Calculated properties

Q: What does r²SCAN give for Mg2SrGe (space group P63/mmc, #194)?
A: The magnetization M is 0.00 μB/atom.